## gas-phase reaction Zr(NMe2)3(OAc) → Zr(NMe2)3 + OAc
PBE0-D3(BJ) results
remark: not checked against measurements; the functionals disagree widely
bond strength as the dissociation enthalpy at T = 298 K: 518.9 kJ/mol
reaction entropy at 298 K and 1 bar: 184 J/(mol K)

## gas-phase reaction SiCl3 → SiCl2 + Cl
ωB97M-V//PBE0-D3(BJ) results
bond strength as the dissociation enthalpy at T = 298 K: 265.4 kJ/mol
Gibbs free energy of reaction at 298 K and 1 bar: 228 kJ/mol
Gibbs free energy of reaction at 500 K and 1 bar: 202 kJ/mol
Gibbs free energy of reaction at 700 K and 1 bar: 176 kJ/mol